Q: What does PBEsol on HSE06 geometries give for barium on the hafnium site next to barium on the hafnium site (BaHf–BaHf) in baddeleyite-type HfO<sub>2</sub> (charge -1, spin 1/2, about C1 symmetry, nucleus: Ba with 9 O at 2.35 to 3.32 Å, part of the defect, 2.57 Å from the atom with the most spin) (remark: this charge is never the stable one; the isotropic part lacks core polarization)?
A: The isotropic ¹³⁷Ba hyperfine coupling a is -6.52 MHz and the axial ¹³⁷Ba hyperfine coupling b (A∥ = a + 2b) is 0.41 MHz.